PET-MAD-S 1.6 (machine-learned potential) run on zinc-blende SiGe finished: modulus of rigidity (Hill average) = 47.44 GPa, Young's modulus (Voigt–Reuss–Hill average) = 118.3 GPa, enthalpy of mixing ΔH_mix with respect to pure Fd-3m germanium and Fd-3m silicon = 10.11 meV per atom, isotropic Poisson ratio (VRH) = 0.247, longitudinal sound speed in the polycrystalline material = 6.014 km/s, transverse elastic wave velocity in the polycrystal = 3.485 km/s